First-principles data

Within HSE06 with spin–orbit coupling, mobile electrons in orthorhombic LiMgN is found to have an absolute Seebeck coefficient S(T = 900 K) at doping level N = 1e+18 cm⁻³ of -623 uV/K, an absolute Seebeck coefficient S(T = 900 K) at doping level N = 1e+19 cm⁻³ of -425 uV/K, an absolute Seebeck coefficient S(T = 900 K) at doping level N = 1e+20 cm⁻³ of -234 uV/K and an absolute Seebeck coefficient S(T = 900 K) at doping level N = 1e+21 cm⁻³ of -83 uV/K. Within HSE06 with spin–orbit coupling, holes in NaBS2O8 (P2/c) (remark: The holes are so heavy that they may hop rather than move in bands, which the calculation assumes) is found to have an absolute Seebeck coefficient S(T = 900 K) at doping level N = 1e+18 cm⁻³ of 807 uV/K, an absolute Seebeck coefficient S(T = 900 K) at doping level N = 1e+19 cm⁻³ of 609 uV/K, an absolute Seebeck coefficient S(T = 900 K) at doping level N = 1e+20 cm⁻³ of 411 uV/K and an absolute Seebeck coefficient S(T = 900 K) at doping level N = 1e+21 cm⁻³ of 217 uV/K. Holes in Rb2NaRhF6 (Fm-3m) was studied in r2SCAN with spin–orbit coupling (remark: The holes are so heavy that they may hop rather than move in bands, which the calculation assumes), where its absolute Seebeck coefficient S(T = 900 K) at doping level N = 1e+18 cm⁻³ equals 860 uV/K, its absolute Seebeck coefficient S(T = 900 K) at doping level N = 1e+19 cm⁻³ equals 662 uV/K, its absolute Seebeck coefficient S(T = 900 K) at doping level N = 1e+20 cm⁻³ equals 464 uV/K and its absolute Seebeck coefficient S(T = 900 K) at doping level N = 1e+21 cm⁻³ equals 264 uV/K. Within r2SCAN with spin–orbit coupling, mobile electrons in O5SrTi2 (#63) is found to have an absolute Seebeck coefficient S(T = 900 K) at doping level N = 1e+18 cm⁻³ of -786 uV/K, an absolute Seebeck coefficient S(T = 900 K) at doping level N = 1e+19 cm⁻³ of -588 uV/K, an absolute Seebeck coefficient S(T = 900 K) at doping level N = 1e+20 cm⁻³ of -390 uV/K and an absolute Seebeck coefficient S(T = 900 K) at doping level N = 1e+21 cm⁻³ of -199 uV/K.